Calculated properties

Within PET-OMat-S (machine-learned potential), tetragonal ZnCuNiTi (P4mm, No. 99) is found to have a GH of 37.82 GPa, an E_Hill of 103.2 GPa, an elastic stiffness c11 of 143.5 GPa, an elastic stiffness c12 of 129.6 GPa, an elastic stiffness c13 of 107.2 GPa and an elastic stiffness c33 of 162.9 GPa.

The (11-20) surface of rhombohedral Cu3AgPt (R3m, No. 160) (8.2 Å film) was studied in AM05 (remark: doubtful), where its electronic density of states near the Fermi level (within about 0.2 eV) equals 0.460 states/eV per atom.

Within RPBE, Hf substituting for Ti (HfTi) in rock-salt TiC (Fm-3m, No. 225) (1 in 16) is found to have an electronic density of states near the Fermi level (within about 0.4 eV) of 0.156 states/eV per atom.

Mn substituting for Fe (MnFe) in tetragonal FeZr2 (I4/mcm, No. 140) (25% Mn) was studied in PBEsol+SOC, where its electronic density of states near the Fermi level (within about 0.4 eV) equals 1.152 states/eV per atom.

In substituting for Zn (InZn) (next to 1 Se and 3 Te) in rhombohedral ordered ZnSe0.5Te0.5 (R3m, No. 160) (1 in 14) was studied in r²SCAN, where its substitutional energy equals 1.64 eV.

Within GGA-PBEsol, neutral antisite Co on the Ni sublattice (CoNi) in tetragonal NiCoSi4 (P4/mmm, No. 123) (24-atom cell, from the pure elements) is found to have an E_form of -0.27 eV.

A neutral B vacancy (site 2 of 2) in RuZnB4 (Pmm2) (24-atom cell, from the pure elements) was studied in GGA-PBE, where its E_form equals 0.72 eV.

The (010) surface of Hf2CoNi3Si4 (Cm) (5.6 Å film) was studied in GGA-PBEsol (remark: doubtful: the cell's symmetry or starting geometry may have kept it from a lower structure), where its total DOS at the Fermi energy equals 0.799 states/eV per atom.